Computed values

Task: estimate the r2SCAN meta-GGA result for BHf2N(001) (space group #63) (9.5 Å thin film).
Answer: density of states within about 0.2 eV of the Fermi level 0.436 states/eV per atom

Task: estimate the HISS result for neutral interstitial nitrogen (N_i) in AlGaN4Sc2 (space group #82) (calculated in a cell of 32 atoms) (remark: doubtful).
Answer: theoretical widest gap near the Fermi level 2.297 eV